crystal	case	functional	remark	result
amorphous indium-gallium oxide (3:1 In:Ga)	O atom (bonded to 2 In and 2 Ga; 3.42 Å from the defect) at an O vacancy (charge +2; the missing O was bonded to 3 In and 1 Ga; nearest metals In at 2.2 Å, Ga at 2.2 Å, In at 2.3 Å, In at 2.5 Å and In at 3.3 Å)	HSE06 on r²SCAN geometries	such values missed their lab check; a learned potential made the glass; the structure isn't a minimum in HSE06	¹⁷O QCC (C_Q) -1.22 MHz
a (101) superlattice of rutile TiO2 and GeO2	2 and 2 cation planes in turn, stress-free, space group P21/c, the ideal rutile cell's axes, single domain at 0 K and fixed strain	DFT-LDA	the same calculation in r2SCAN+rVV10 missed its lab check; undoped rutile TiO2 comes out much too soft	ε_r (E ⊥ layers, between ±1 MV/cm) 23.4; field-induced out-of-plane polarization at 1 MV/cm 1.98 μC/cm2; energy storage density at 1 MV/cm perpendicular to the layers 1.00 J/cm³
uncovered (110) surface of TiO₂ with the rutile structure	ordered monolayer of the thiol C11H24S (R-SH → RS* + H*, R = undecyl, H* on a surface anion), 3.49 molecules/nm², 2 per cell	BEEF-vdW on rev-vdW-DF2 geometries	not checked against measurements; sensitive to the slab's thickness; protons moved, so the layer isn't quite the equation's product	grafting energy per molecule from the vapour onto the ungrafted surface (favourable when negative) -0.90 eV
pristine p(2×2)-reconstructed Ge(100) with buckled dimers	surface Ge atom (bonded to 3 Ge, and to C of the adsorbate; 0.6 Å below the adsorbate-free surface's top heavy atom; one of 2 alike) beside intact adsorbed Ru(EtCp)2, at a coverage of 0.78/nm²	PBEsol ΔSCF on r²SCAN+rVV10 geometries	its lab check passed, but had no case like this; partly dissociated, with a bond stretched by over 18%; a 3p hole stands in for the 3d one	Ge 3d5/2 binding energy (referenced to the vacuum level of the adsorbate-free surface, calibrated to one measured line) 33.79 eV; Ge 3d5/2 BE shift from the substrate signal -0.03 eV